Calculated properties

compound; space group; system; functional; remark; result
CdHgZn3Te5; Cm; -; PET-OMAD-S (machine-learned potential); -; energy of formation -0.34 eV/atom
As2BaO8Ti; P-3, no. 147; Sn-on-As substitution (Sn_As), 1-in-6 replacement; r²SCAN; -; "net spin moment of the cell 1 μB; largest spin moment on one atom 0.613 μB"
Mg5Pd4Sn; P4/mmm; -; GGA-PBEsol; -; density of states within about 0.4 eV of the Fermi level 0.306 states/eV per atom
Bi2In5Te; Fmm2, no. 42; neutral Bi-on-Te antisite (Bi_Te), 32-atom supercell, referenced to the pure elements; HSE; doubtful: it includes the strain energy of another functional's geometry; defect formation energy 0.58 eV